Calculated properties

Q: What does SevenNet-0+D3(BJ) (machine-learned potential) give for tetragonal Sr4SbTe2Cl (I4/mmm) (biaxial ε∥ = -2.4%, (100) plane)?
A: The energy relative to the unstrained structure is 10.49 meV/atom and the mean in-plane stress (negative in compression) is -2.103 GPa.

Task: estimate the PBEsol result for rhombohedral RbScC2O6 (R-3) (remark: doubtful).
Answer: hole effective mass (harmonic mean over directions) 4.304 m0

Q: What does PBEsol+DMFT give for Cs3RhF6 (R-3)?
A: The highest long-lived on-site d-electron moment in the paramagnetic (PM) phase is 0.000 μ_B and the highest instantaneous on-site magnetic moment of the d electrons is 0.795 μ_B.

Q: What does evGW0@r²SCAN give for tetragonal Zn4As2IBr (I-4) ((100) in-plane biaxial strain of +1.6%, no out-of-plane cell relaxation)?
A: The calculated electronic band gap is 2.40 eV.

Q: What does rVV10 give for SnWPt2S4Se4 (C2/m)?
A: The volume is 22.1 Å3/atom.

Task: estimate the HSE06 result for monoclinic KRbAuBr3Cl (Pm) (remark: without LO-TO splitting).
Answer: highest Γ-point phonon frequency 236 cm^-1

Task: estimate the HSE06 result for tetragonal BaSrBiF (P4/nmm).
Answer: calculated min. direct gap 1.326 eV

Task: estimate the MS0 result for orthorhombic Mg2SnTe3 (Immm).
Answer: volume 28.2 Å3/atom

Q: What does HSE06 give for CuCo2Ni2 (C2/m) (remark: doubtful: the cell isn't fully relaxed)?
A: The DOS near EF (about ±0.4 eV) is 0.378 states/eV per atom, the spin polarization P close to the Fermi level is -43.22 % and the maximum atom-resolved spin moment is 2.066 μ_B.

Q: What does rMS-RPBEl give for BaCaCu (I4mm)?
A: The DOS near EF (about ±0.2 eV) is 0.992 states/eV per atom and the ⟨vF⟩ is 3.539 10⁵ m/s.

Task: estimate the r²SCAN-L result for rhombohedral In3Al2N3As2 (R3m).
Answer: E_f -0.21 eV per atom

Task: estimate the HSE06 result for trigonal PbCdSnS3 (P3m1).
Answer: calculated electronic band gap 0.93 eV

Task: estimate the EAM (force field) result for orthorhombic Nb (columbium) (Fddd) (biaxial ε∥ = -0.75%, (010) plane) (remark: without LO-TO splitting).
Answer: highest Γ-point phonon frequency 187 cm^-1

Q: What does optB88-vdW give for orthorhombic Hf6TeSe3 (Amm2) (remark: doubtful: it includes the strain energy of another functional's geometry)?
A: The energy relative to the composition-weighted average of Hf3Te2 and Hf3Se2 in their I4/mmm forms is 4.188 meV/atom.

Task: estimate the r²SCAN+D3(BJ)-ATM result for TiNb2Au9 (P-3m1).
Answer: DOS near EF (about ±0.4 eV) 0.857 states/eV per atom, spin polarization P close to the Fermi level 25.16 % and maximum atom-resolved spin moment 1.803 μ_B

Task: estimate the PET-MAD-S 1.6 (machine-learned potential) result for hexagonal MgHf4InN2 (P-6m2).
Answer: c44 59.24 GPa, Poisson's ratio (Hill) 0.242, polycrystalline longitudinal sound velocity 4.487 km/s, vt (polycrystal) 2.616 km/s and Debye characteristic temperature from elastic data 335.8 K

Q: What does HSE06 give for orthorhombic GaAl4N5 (Imm2) (+1% uniaxial strain parallel to [100])?
A: The calculated min. direct gap is 4.451 eV.

Task: estimate the Stillinger-Weber (force field) result for orthorhombic Hg4S3Se (Pmn21) (remark: without LO-TO splitting).
Answer: highest Γ-point phonon frequency 347 cm^-1

Task: estimate the r²SCAN+SOC result for tetragonal HfNb3Ru2Zn2 (I4mm) (remark: doubtful: the cell and its end members may not have kept one structure).
Answer: energy relative to the composition-weighted average of Hf2RuZn and Nb2RuZn in their P4/mmm forms 41.33 meV/atom

Task: estimate the r2SCAN result for LaIn2Al (P4/mmm).
Answer: bulk resistivity × MFP, c direction 13.70 10⁻¹⁶ Ω m²

Q: What does HSE06 give for Sr3PBr3 (Pm-3m)?
A: The calculated min. direct gap is 2.320 eV, the hole effective mass (harmonic mean over directions) is 0.439 m0, the G_VRH is 21.05 GPa, the Hill-averaged Young's modulus is 52.06 GPa, the c11 is 78.62 GPa and the c12 is 10.10 GPa.

Task: estimate the SOGGA result for orthorhombic CsBi2F7 (Cmmm).
Answer: E_f -2.52 eV per atom

Q: What does PBEsol give for ScTiAg8 (P4/m)?
A: The lowest zone-center optical phonon frequency (negative if imaginary) is 87.89 cm^-1.

Task: estimate the PBEsol+DMFT result for tetragonal CaCo2B2N (I4/mmm).
Answer: highest long-lived on-site d-electron moment in the paramagnetic (PM) phase 0.289 μ_B, highest instantaneous on-site magnetic moment of the d electrons 1.425 μ_B and mass enhancement m*/m 1.547